BeGeBi$_2$ (R3m) by DFT-PBEsol => calculated bandgap energy 0.00 eV
MgSnZn2O4 (P-42m), +1.6% uniaxial strain along [001], other dimensions held by PBE+D3 (remark: doubtful) => hole effective mass m$_h$* harmonically averaged over directions 1.709 m₀